NiSi2 (Fm-3m), interstitial F diffusion, HF and H2 partial pressures of 1 bar each, dilute-solution approximation, compound formation neglected by PBEsol + harmonic transition-state theory on rescaled r2SCAN geometries and vibrations (remark: not checked against measurements) => log₁₀[Φ/(atoms m⁻¹ s⁻¹)] at 100 °C -26.7, log₁₀[Φ/(atoms m⁻¹ s⁻¹)] at 400 °C -6.7, log₁₀[Φ/(atoms m⁻¹ s⁻¹)] at 800 °C 2.7
Ni (Fm-3m), interstitial I diffusion, ferromagnetic, at rest I takes a site of Ni and pushes that atom out, under 1 bar of I2, as if the solution stayed dilute and no compound formed by PBEsol + harmonic transition-state theory on rescaled RPBE geometries and vibrations (remark: not checked against measurements; the lowest interstitial has a host atom off its site, which may take a high barrier to reach; in the undisturbed crystal it would dissolve less, bind to vacancies more strongly and perhaps move faster; the small cell strains the interstitial, raising its energy; the small cell strains the saddle, raising its energy) => log₁₀[Φ/(atoms m⁻¹ s⁻¹)] at 100 °C -83.8, log₁₀[Φ/(atoms m⁻¹ s⁻¹)] at 400 °C -38.5, log₁₀[Φ/(atoms m⁻¹ s⁻¹)] at 800 °C -17.4
IrO2 (P4_2/mnm), interstitial C diffusion, parallel to [001], the direction of highest diffusivity, in 1 bar CH4 + 1 bar H2, treated as a dilute solid solution with no compound phases, at equilibrium C replaces one O and pushes it off its site by PBEsol + harmonic transition-state theory on rescaled r2SCAN geometries and vibrations (remark: not checked against measurements) => log₁₀[Φ/(atoms m⁻¹ s⁻¹)] at 100 °C -64.1, log₁₀[Φ/(atoms m⁻¹ s⁻¹)] at 400 °C -23.4, log₁₀[Φ/(atoms m⁻¹ s⁻¹)] at 800 °C -4.3
Pt (Fm-3m), interstitial Br diffusion, exposed to Br2 at 1 bar, extrapolated from infinite dilution, ignoring compound formation by RPBE + harmonic transition-state theory on rescaled r2SCAN geometries and vibrations (remark: not checked against measurements; run without spin, though r2SCAN would give the crystal moments; the small cell strains the interstitial, raising its energy; the small cell strains the saddle, raising its energy) => log₁₀[Φ/(atoms m⁻¹ s⁻¹)] at 100 °C -77.7, log₁₀[Φ/(atoms m⁻¹ s⁻¹)] at 400 °C -35.3, log₁₀[Φ/(atoms m⁻¹ s⁻¹)] at 800 °C -15.6
HfC (Fm-3m), interstitial Cl diffusion, ground state Cl on a C site with the C atom pushed out, 1 bar Cl2, dilute limit, no compound formation by r2SCAN+rVV10 + harmonic transition-state theory on rescaled r2SCAN geometries and vibrations (remark: not checked against measurements; a lower path may have been missed) => log₁₀[Φ/(atoms m⁻¹ s⁻¹)] at 100 °C -111.0, log₁₀[Φ/(atoms m⁻¹ s⁻¹)] at 400 °C -53.8, log₁₀[Φ/(atoms m⁻¹ s⁻¹)] at 800 °C -27.3
WN (Pm-3m), interstitial Ar diffusion, resting configuration: Ar substitutes for N and expels it, in Ar gas at 1 bar, ideal dilute solution without compound formation by r2SCAN + harmonic transition-state theory (remark: not checked against measurements; the lowest interstitial has a host atom off its site, which may take a high barrier to reach; in the undisturbed crystal it would dissolve less, bind to vacancies much more strongly and perhaps move faster; the small cell strains the interstitial, raising its energy; one saddle of the network is mostly a move of host atoms, with an assumed prefactor; a lower path may have been missed; reaching this path from the most stable site may cost more) => log₁₀[Φ/(atoms m⁻¹ s⁻¹)] at 100 °C -161.6, log₁₀[Φ/(atoms m⁻¹ s⁻¹)] at 400 °C -82.8, log₁₀[Φ/(atoms m⁻¹ s⁻¹)] at 800 °C -46.3
WC (P-6m2), interstitial P diffusion, P on the C site with that C atom displaced, fastest direction, in the (001) plane, 1 bar P2, dilute limit, no compound formation by PBEsol + harmonic transition-state theory on rescaled r2SCAN geometries and vibrations (remark: not checked against measurements; the small cell strains the interstitial, raising its energy; the small cell strains the saddle, raising its energy; the barrier within one plane is at rougher settings; one saddle of the network is mostly a move of host atoms, with an assumed prefactor; one hop wasn't confirmed by a DFT saddle, so a barrier may be higher) => log₁₀[Φ/(atoms m⁻¹ s⁻¹)] at 100 °C -71.4, log₁₀[Φ/(atoms m⁻¹ s⁻¹)] at 400 °C -32.0, log₁₀[Φ/(atoms m⁻¹ s⁻¹)] at 800 °C -13.6
Ta2N (P-31m), interstitial C diffusion, C on the N site with that N atom displaced, fastest direction, in the (001) plane, 1 bar each of CH4 and H2, dilute limit, no compound formation by RPBE + harmonic transition-state theory on rescaled r2SCAN geometries and vibrations (remark: not checked against measurements; the lowest interstitial has a host atom off its site, which may take a high barrier to reach; in the undisturbed crystal it would dissolve less, bind to vacancies more strongly and perhaps move faster; reaching this path from the most stable site may cost more; beyond the dilute limit, so only a formal value) => log₁₀[Φ/(atoms m⁻¹ s⁻¹)] at 400 °C -2.5, log₁₀[Φ/(atoms m⁻¹ s⁻¹)] at 800 °C 8.7